Computed values

Formula  Space group  Case  Method  Remark  Result
zincblende GaAs  F-43m, no. 216  Sn substituting for Ga next to Mg substituting for Ga (Sn_Ga–Mg_Ga), charge 0, atom: As with 2 Ga at 2.43 Å, 1 Mg at 2.55 Å and 1 Sn at 2.57 Å, 2.6 Å from the defect  r²SCAN ΔSCF  such values missed their lab check; one k-point can split like atoms by about 0.3 eV  core-level As 3d binding-energy shift (relative to the perfect crystal) -0.13 eV; initial-state part of the As 3d shift (relative to the perfect crystal) -0.17 eV; final-state (screening) part of the As 3d shift (relative to the perfect crystal) 0.04 eV
amorphous Ga-Zn mixed oxide with a molar Ga-to-Zn ratio of 2:1  -  O atom (neighbours Ga at 1.86 Å (which has 4 O), Ga at 1.90 Å (4 O), Ga at 1.92 Å (2 O); 2.77 Å from the defect) at an O vacancy holding one H (charge 0; as H on metal; the missing O was bonded to 2 Ga and 1 Zn; nearest metals Zn at 1.7 Å, Ga at 2.1 Å, Ga at 2.5 Å, Ga at 3.0 Å and Ga at 3.2 Å)  HSE06 on r²SCAN geometries  not checked against measurements; a learned potential made the glass; it may ionize in a larger cell; this form is never the stable one in HSE06  isotropic ¹⁷O hyperfine coupling -63.2 MHz; principal ¹⁷O hyperfine value (smallest in size) -54.5 MHz; principal ¹⁷O hyperfine value (middle in size) -54.6 MHz; principal ¹⁷O hyperfine value (largest in size) -80.6 MHz
amorphous In-Ga oxide (In:Ga = 2:1)  -  12 O atoms (those within 4 Å of the defect) at an O vacancy holding one H (charge +1; as H on metal; the missing O was bonded to 2 In and 2 Ga; nearest metals Ga at 1.8 Å, In at 2.2 Å, Ga at 2.3 Å, In at 2.4 Å and Ga at 3.4 Å)  r²SCAN  not checked against measurements; a learned potential made the glass; the structure isn't a minimum in HSE06; without the cell's charged background, about 0.2 eV higher per unit of positive charge  mean initial-state O 1s binding-energy shift (relative to the same atoms without the defect) 0.18 eV
solid Y(C13H28N3)3 (C13H28N3 has SMILES CC(C)N=C([N-]C(C)C)N(C(C)C)C(C)C)  -  P21/c molecular solid, 4 f.u. in each primitive cell, hypothetical packing borrowed from the analogous cerium compound  rev-vdW-DF2  this method missed its lab check on differences between like compounds; this functional's sublimation energies depend on the pseudopotentials  static sublimation energy (no vibrations) 181.6 kJ/mol; sublimation enthalpy at 298 K (estimated as the static energy minus 2RT) 176.7 kJ/mol; energy to separate the crystal into unrelaxed molecules 189.8 kJ/mol; energy change of a free molecule on relaxing from its shape in the crystal -8.1 kJ/mol
4H-SiC(0001), with one OH on each top Si atom  -  band of the O-H stretch of hydrogen-bonded OH bonded to Si (11 modes per cell) at the reacting site before the step O-H* + HfCl4 → O-HfCl3* + HCl, 1.0 nm² cell  PBEsol  not checked against measurements; an idealized termination  infrared intensity (per cell, field normal to the surface) 100 km/mol
Si-site Pt complexed with H in the vicinity of the Si(001)–Si3N4 interface  -  d_int = 3.9 Å (in Si, from interface #1)  HSE06  one site in one model  net spin moment (charge state +1) 0.00 μB
α-cristobalite SiO2(101) with 4.9 single silanols per nm²  -  band of the rock of CH3 bonded to Hf (mixed with the motion of the slab's own bonds; 3 modes per cell) at the reacting site after the step O-H* + Hf(MeCp)2Me(OMe) → O-Hf(MeCp)Me(OMe)* + MeCpH, 1.6 nm² cell  r²SCAN+rVV10  such values missed their lab check in r2SCAN+rVV10; the product may have lower forms; less sure, as it couples to atoms that were held  harmonic wavenumber (intensity-weighted mean) 546 cm-1; harmonic wavenumber with D in place of H 453 cm-1
single Na adatom on clean tetragonal W2N(001) (β-Mo2N structure)  -  -  rev-vdW-DF2  the surface is metastable, as it has a lower form  distance to the nearest N atom (at the easiest hop's saddle) 2.99 Å; height above the clean surface's outermost atom (at the easiest hop's saddle) 2.51 Å; Bader charge (at the easiest hop's saddle) 0.69 e; magnitude of its Hirshfeld spin moment (at the easiest hop's saddle) 0.00 μB